Calculations on SnPb3SSe3 (space group Pmm2) with DFT-r2SCAN yield a cell volume per atom of 28.6 A^3/atom.

With r²SCAN+D3(BJ), we obtain for Cs5H4F (space group R-3m) a harmonic mean of the directional hole effective masses of 1.176 mₑ.

With DFT-HSE06, we obtain for Sc6AlN7 (space group Immm) a unit cell dimension a of 3.127 Å, a unit-cell parameter b of 4.460 Å, a c-axis lattice parameter of 21.89 Å, a crystallographic density Dx of 4.295 g/cc and an average nearest-neighbor distance ⟨dNN⟩ of 2.192 Å.

With DFT (LDA), we obtain for Mg2BeZnSe4 (space group I-42m) an electron band mass of 0.18 mₑ.

With TPSS, we obtain for B2 ZrCo (remark: not the ground state) a DOS within ~0.2 eV of EF of 0.682 states/eV per atom, an average electron speed at the Fermi level of 4.773 10⁵ m/s, a DOS spin polarization near EF of 61.13 % and a maximum atom-resolved spin moment of 1.255 μB.

With SevenNet-l3i5 (machine-learned potential), we obtain for Rb3AgTe (space group P6_3/m) (at the lattice parameters of Cs3AgTe) (remark: without LO-TO splitting) an ω_max(Γ) of 157 cm⁻¹.

With optPBE-vdW, we obtain for rock-salt SnSe (space group Fm-3m) (-4.5% uniaxial strain along [111]) a lowest q = 0 optical phonon frequency ν_opt (minus sign if imaginary) of -44.83 cm⁻¹.

With r²SCAN+rVV10, we obtain for AlVO4 (space group F-43m) a calculated Eg (direct) of 4.071 eV.